Relaxed structures from a DFT study of the reaction SiF4(g) → SiF3* + F* (dissociative adsorption) at two neighbouring top atoms (bare C and bare C) on otherwise H-covered 4H-SiC(000-1)

They can include metastable forms and reference structures, such as a clean host or a free molecule. Learned potentials proposed many of the starting structures, and made any amorphous part.

A slab (C48F4H22Si49, net moment 1 μB), relaxed in r2SCAN+rVV10 with the first 36 atoms held:
123
Lattice="10.6518 0 0 -5.3259 9.2247 0 0 0 27.5" pbc="T T F"
H 3.551 0 6
H 8.877 0 6
H 0.888 1.538 6
H 6.213 1.538 6
H -1.775 3.075 6
H 3.551 3.075 6
H 0.888 4.612 6
H 6.213 4.612 6
H -1.775 6.15 6
H 3.551 6.15 6
H -4.438 7.687 6
H 0.888 7.687 6
Si 3.551 0 7.49
Si 8.877 0 7.49
Si 0.888 1.538 7.49
Si 6.213 1.538 7.49
Si -1.775 3.075 7.49
Si 3.551 3.075 7.49
Si 0.888 4.612 7.49
Si 6.213 4.612 7.49
Si -1.775 6.15 7.49
Si 3.551 6.15 7.49
Si -4.438 7.687 7.49
Si 0.888 7.687 7.49
C 0 0 8.117
C 5.326 0 8.117
C 2.663 1.538 8.117
C 7.989 1.538 8.117
C 0 3.075 8.117
C 5.326 3.075 8.117
C -2.663 4.612 8.117
C 2.663 4.612 8.117
C 0 6.15 8.117
C 5.326 6.15 8.117
C -2.663 7.687 8.117
C 2.663 7.687 8.117
Si 2.663 1.535 10.01
Si 7.988 1.536 10.007
Si 0 3.072 10.008
Si 5.324 3.072 10.009
Si -2.662 4.611 10.007
Si 2.663 4.609 10.008
Si -0.001 6.15 10.008
Si 5.325 6.149 10.007
Si -2.664 7.685 10.01
Si 2.659 7.687 10.008
Si -0.002 9.223 10.01
Si 5.324 9.221 10.008
C 3.55 0 10.647
C 8.876 0 10.642
C 0.888 1.536 10.644
C 6.214 1.537 10.642
C -1.775 3.074 10.64
C 3.551 3.074 10.645
C 0.888 4.613 10.637
C 6.215 4.613 10.638
C -1.775 6.151 10.645
C 3.55 6.152 10.639
C -4.438 7.688 10.646
C 0.886 7.687 10.646
Si 0.882 1.522 12.532
Si 6.211 1.529 12.531
Si 3.55 3.064 12.538
Si 8.873 3.068 12.525
Si 0.881 4.61 12.522
Si 6.218 4.61 12.522
Si -1.777 6.148 12.535
Si 3.545 6.152 12.524
Si 0.879 7.683 12.536
Si 6.212 7.682 12.535
Si -1.78 9.214 12.538
Si 3.545 9.218 12.529
C 1.764 3.074 13.142
C -0.888 4.607 13.149
C 4.443 4.621 13.134
C 4.443 1.527 13.157
C 9.76 1.533 13.157
C 7.101 3.074 13.154
C 1.773 6.147 13.158
C 7.1 6.147 13.158
C -0.891 7.688 13.174
C 4.436 7.687 13.16
C -3.549 9.222 13.17
C 1.776 9.22 13.159
Si -0.891 4.614 15.043
Si 4.452 4.638 15.043
Si 1.795 0.001 15.084
Si 4.439 1.508 15.091
Si 9.764 1.535 15.055
Si 1.745 3.073 15.053
Si 7.098 3.073 15.052
Si -3.544 6.155 15.059
Si 1.771 6.155 15.057
Si -0.905 7.699 15.091
Si 4.445 7.694 15.06
Si 1.774 9.224 15.059
C 3.545 3.082 15.4
C 0.88 1.535 15.645
C 6.222 1.534 15.643
C 8.874 3.071 15.639
C 0.88 4.613 15.646
C 6.214 4.61 15.646
C -1.775 6.13 15.628
C 3.547 6.153 15.646
C 6.213 7.684 15.648
C 3.548 9.222 15.648
C 3.546 0 15.735
C 0.883 7.684 15.651
H 8.876 0 16.749
H 0.89 1.536 16.745
H 6.208 1.527 16.742
H -1.777 3.077 16.739
H 0.871 4.608 16.745
H 6.205 4.606 16.745
H -1.784 6.141 16.724
H 3.552 6.144 16.746
H -4.413 7.68 16.748
H 0.88 7.699 16.751
F 3.965 1.774 17.606
Si 3.537 0.129 17.661
F -2.23 7.763 17.902
F 2.147 0.581 18.372
F -0.36 9.06 18.372

A slab (C48F4H22Si49), relaxed in r2SCAN+rVV10 with the first 36 atoms held:
123
Lattice="10.6518 0 0 -5.3259 9.2247 0 0 0 27.5" pbc="T T F"
H 3.551 0 6
H 8.877 0 6
H 0.888 1.538 6
H 6.213 1.538 6
H -1.775 3.075 6
H 3.551 3.075 6
H 0.888 4.612 6
H 6.213 4.612 6
H -1.775 6.15 6
H 3.551 6.15 6
H -4.438 7.687 6
H 0.888 7.687 6
Si 3.551 0 7.49
Si 8.877 0 7.49
Si 0.888 1.538 7.49
Si 6.213 1.538 7.49
Si -1.775 3.075 7.49
Si 3.551 3.075 7.49
Si 0.888 4.612 7.49
Si 6.213 4.612 7.49
Si -1.775 6.15 7.49
Si 3.551 6.15 7.49
Si -4.438 7.687 7.49
Si 0.888 7.687 7.49
C 0 0 8.117
C 5.326 0 8.117
C 2.663 1.538 8.117
C 7.989 1.538 8.117
C 0 3.075 8.117
C 5.326 3.075 8.117
C -2.663 4.612 8.117
C 2.663 4.612 8.117
C 0 6.15 8.117
C 5.326 6.15 8.117
C -2.663 7.687 8.117
C 2.663 7.687 8.117
Si 0 0.001 10.007
Si 5.327 0 10.007
Si 2.663 1.538 10.008
Si 7.989 1.538 10.007
Si 0 3.075 10.008
Si 5.325 3.075 10.008
Si 2.662 4.613 10.008
Si 7.987 4.612 10.008
Si 0 6.148 10.007
Si 5.326 6.149 10.008
Si -2.662 7.687 10.007
Si 2.664 7.686 10.007
C 3.552 0.002 10.641
C 8.876 0 10.638
C 0.888 1.539 10.643
C 6.213 1.538 10.642
C -1.776 3.076 10.64
C 3.55 3.076 10.644
C 0.888 4.611 10.644
C 6.212 4.612 10.645
C -1.776 6.149 10.64
C 3.551 6.148 10.644
C -4.437 7.687 10.638
C 0.888 7.686 10.638
Si 3.55 0 12.522
Si 8.877 0 12.52
Si 0.887 1.539 12.526
Si 6.218 1.539 12.525
Si -1.775 3.076 12.524
Si 3.549 3.078 12.528
Si 0.888 4.614 12.53
Si 6.213 4.611 12.531
Si -1.778 6.147 12.523
Si 3.549 6.15 12.53
Si 0.89 7.687 12.519
Si 6.213 7.684 12.52
C 9.762 1.538 13.149
C -0.888 7.688 13.144
C 4.44 7.689 13.147
C -3.55 9.223 13.147
C 1.776 9.223 13.148
C 4.436 1.542 13.158
C 1.78 3.075 13.168
C 7.103 3.075 13.155
C -0.888 4.613 13.156
C 4.435 4.607 13.17
C -3.551 6.149 13.155
C 1.773 6.151 13.154
Si 9.758 1.537 15.04
Si 4.456 1.551 15.042
Si 7.105 3.074 15.049
Si -0.889 4.611 15.05
Si -3.55 6.152 15.049
Si 1.776 6.153 15.047
Si -0.876 7.667 15.029
Si 4.438 7.691 15.037
Si -3.575 9.222 15.032
Si 1.775 9.221 15.04
Si 1.765 3.07 15.062
Si 4.44 4.622 15.065
C 3.552 0 15.607
C 8.875 -0.001 15.634
C 0.878 1.531 15.635
C 6.221 1.534 15.635
C -1.774 3.074 15.642
C 0.888 4.614 15.647
C 6.215 4.611 15.648
C -1.775 6.15 15.643
C 3.55 6.161 15.629
C 0.887 7.688 15.641
C 6.211 7.686 15.641
C 3.547 3.07 15.739
H 0.868 1.51 16.731
H 6.225 1.523 16.732
H -1.772 3.069 16.742
H 0.877 4.628 16.747
H 6.233 4.614 16.749
H -1.769 6.165 16.743
H 3.549 6.189 16.725
H -4.44 7.697 16.741
H 0.876 7.692 16.74
H 3.55 9.223 16.735
F -1.753 9.222 17.065
Si 3.532 3.089 17.56
F 2.379 2.25 18.24
F 4.888 2.612 18.223
F 3.309 4.543 18.161

A slab (C48F4H22Si49), relaxed in r2SCAN+rVV10 with the first 36 atoms held:
123
Lattice="10.6518 0 0 -5.3259 9.2247 0 0 0 27.5" pbc="T T F"
H 3.551 0 6
H 8.877 0 6
H 0.888 1.538 6
H 6.213 1.538 6
H -1.775 3.075 6
H 3.551 3.075 6
H 0.888 4.612 6
H 6.213 4.612 6
H -1.775 6.15 6
H 3.551 6.15 6
H -4.438 7.687 6
H 0.888 7.687 6
Si 3.551 0 7.49
Si 8.877 0 7.49
Si 0.888 1.538 7.49
Si 6.213 1.538 7.49
Si -1.775 3.075 7.49
Si 3.551 3.075 7.49
Si 0.888 4.612 7.49
Si 6.213 4.612 7.49
Si -1.775 6.15 7.49
Si 3.551 6.15 7.49
Si -4.438 7.687 7.49
Si 0.888 7.687 7.49
C 0 0 8.117
C 5.326 0 8.117
C 2.663 1.538 8.117
C 7.989 1.538 8.117
C 0 3.075 8.117
C 5.326 3.075 8.117
C -2.663 4.612 8.117
C 2.663 4.612 8.117
C 0 6.15 8.117
C 5.326 6.15 8.117
C -2.663 7.687 8.117
C 2.663 7.687 8.117
Si 5.325 -0.001 10.008
Si 10.651 -0.001 10.007
Si 2.663 1.536 10.007
Si 7.989 1.537 10.007
Si 0 3.074 10.007
Si 5.327 3.075 10.006
Si -2.662 4.613 10.007
Si 2.664 4.612 10.007
Si 0 6.15 10.007
Si 5.326 6.151 10.008
Si -2.663 7.687 10.008
Si 2.662 7.687 10.008
C 3.55 -0.001 10.645
C 8.876 -0.001 10.641
C 0.888 1.535 10.643
C 6.213 1.537 10.642
C -1.775 3.075 10.638
C 3.552 3.073 10.641
C 0.888 4.613 10.638
C 6.214 4.613 10.639
C -1.775 6.152 10.644
C 3.55 6.15 10.641
C -4.438 7.689 10.645
C 0.885 7.687 10.645
Si 0.886 1.535 12.526
Si 6.218 1.536 12.525
Si -1.775 3.074 12.52
Si 3.55 3.074 12.522
Si 0.887 4.616 12.519
Si 6.216 4.612 12.52
Si -1.777 6.15 12.53
Si 3.549 6.152 12.524
Si -4.438 7.686 12.53
Si 0.887 7.689 12.531
Si -1.777 9.221 12.528
Si 3.55 9.223 12.524
C 9.762 1.537 13.149
C 1.776 3.076 13.144
C 7.102 3.077 13.148
C -0.886 4.61 13.147
C 4.438 4.611 13.147
C 1.78 0 13.17
C 7.102 -0.001 13.156
C 4.436 1.532 13.158
C 7.099 6.149 13.155
C 1.775 6.15 13.156
C -0.89 7.692 13.171
C 4.438 7.687 13.157
Si 7.106 0.001 15.049
Si 4.456 1.524 15.042
Si 9.759 1.538 15.04
Si 1.75 3.078 15.028
Si 7.102 3.078 15.039
Si -0.888 4.609 15.037
Si 4.449 4.631 15.033
Si 7.101 6.146 15.047
Si 1.766 0.005 15.065
Si 1.776 6.148 15.05
Si -0.886 7.678 15.066
Si 4.438 7.688 15.051
C 8.878 0.001 15.642
C 0.879 1.545 15.634
C 6.222 1.541 15.633
C 3.548 3.072 15.607
C 8.875 3.076 15.634
C 0.885 4.613 15.64
C 6.213 4.611 15.642
C -1.777 6.139 15.63
C 3.551 6.15 15.645
C -4.436 7.686 15.649
C 0.89 7.689 15.649
C 3.55 0.005 15.741
H 8.88 0.007 16.743
H 0.868 1.568 16.73
H 6.226 1.553 16.73
H -1.777 3.077 16.734
H 0.886 4.599 16.74
H 6.205 4.606 16.742
H -1.777 6.111 16.725
H 3.556 6.137 16.745
H 6.203 7.673 16.75
H 0.908 7.684 16.75
F 3.547 3.062 17.067
Si -1.779 9.219 17.563
F 4.837 0.623 18.23
F 2.303 0.705 18.233
F -1.831 7.754 18.174

A slab (C48F4H22Si49, net moment 1 μB), relaxed in r2SCAN+rVV10 with the first 36 atoms held:
123
Lattice="10.6518 0 0 -5.3259 9.2247 0 0 0 27.5" pbc="T T F"
H 3.551 0 6
H 8.877 0 6
H 0.888 1.538 6
H 6.213 1.538 6
H -1.775 3.075 6
H 3.551 3.075 6
H 0.888 4.612 6
H 6.213 4.612 6
H -1.775 6.15 6
H 3.551 6.15 6
H -4.438 7.687 6
H 0.888 7.687 6
Si 3.551 0 7.49
Si 8.877 0 7.49
Si 0.888 1.538 7.49
Si 6.213 1.538 7.49
Si -1.775 3.075 7.49
Si 3.551 3.075 7.49
Si 0.888 4.612 7.49
Si 6.213 4.612 7.49
Si -1.775 6.15 7.49
Si 3.551 6.15 7.49
Si -4.438 7.687 7.49
Si 0.888 7.687 7.49
C 0 0 8.117
C 5.326 0 8.117
C 2.663 1.538 8.117
C 7.989 1.538 8.117
C 0 3.075 8.117
C 5.326 3.075 8.117
C -2.663 4.612 8.117
C 2.663 4.612 8.117
C 0 6.15 8.117
C 5.326 6.15 8.117
C -2.663 7.687 8.117
C 2.663 7.687 8.117
Si 2.663 1.535 10.011
Si 7.987 1.536 10.007
Si 0 3.072 10.007
Si 5.324 3.073 10.009
Si -2.662 4.613 10.007
Si 2.663 4.608 10.008
Si -0.001 6.149 10.008
Si 5.326 6.15 10.007
Si -2.663 7.687 10.01
Si 2.66 7.686 10.007
Si -0.003 9.223 10.01
Si 5.325 9.223 10.008
C 3.551 0 10.648
C 8.876 0.001 10.639
C 0.888 1.536 10.645
C 6.214 1.538 10.643
C -1.774 3.076 10.64
C 3.552 3.075 10.649
C 0.888 4.613 10.639
C 6.215 4.614 10.639
C -1.774 6.152 10.646
C 3.551 6.151 10.638
C -4.437 7.689 10.646
C 0.886 7.688 10.646
Si 0.885 1.525 12.533
Si 6.208 1.53 12.531
Si 3.549 3.064 12.544
Si 8.874 3.07 12.524
Si 0.883 4.606 12.522
Si 6.215 4.611 12.523
Si 3.548 6.148 12.521
Si -1.775 6.151 12.536
Si -4.437 7.688 12.536
Si 0.878 7.682 12.536
Si -1.779 9.215 12.542
Si 3.544 9.22 12.524
C 1.765 3.074 13.15
C 4.445 4.622 13.146
C 1.779 0.001 13.178
C 4.443 1.528 13.165
C 9.76 1.536 13.153
C 7.101 3.078 13.152
C -0.887 4.612 13.155
C 1.776 6.145 13.151
C -3.549 6.151 13.159
C -0.889 7.689 13.18
C 4.435 7.689 13.151
C 1.776 9.224 13.157
Si -0.885 1.542 15.047
Si 7.102 3.082 15.046
Si 1.779 6.155 15.045
Si 4.444 7.699 15.045
Si 1.818 0.009 15.102
Si 7.102 0.005 15.056
Si 4.433 1.501 15.097
Si 1.766 3.075 15.06
Si -0.884 4.624 15.051
Si 4.453 4.631 15.053
Si -3.542 6.165 15.058
Si -0.899 7.727 15.106
C 3.556 3.079 15.466
C 8.876 0.002 15.642
C 0.876 1.538 15.644
C 6.225 1.545 15.641
C -1.775 3.077 15.638
C 0.888 4.615 15.647
C 6.22 4.617 15.647
C -1.772 6.146 15.647
C 3.552 6.155 15.641
C 0.898 7.679 15.636
C 6.205 7.688 15.635
C 3.555 0.003 15.78
H 8.878 -0.001 16.742
H 6.239 1.533 16.738
H 0.874 1.56 16.741
H 8.874 3.074 16.739
H 0.888 4.619 16.747
H 6.22 4.613 16.747
H -1.793 6.143 16.744
H 3.549 6.157 16.741
H 0.916 7.687 16.733
H 6.203 7.669 16.732
F 2.912 1.574 17.774
Si 3.557 0.091 17.9
F -2.637 7.944 17.906
F -0.156 9.183 17.906
F 3.494 0.17 19.525
